DFT results

Crystal	Space group	Functional	Cell volume per atom [Å³ per atom]
Na₂InSbS₄	P2/m, No. 10	DFT-r2SCAN	22.0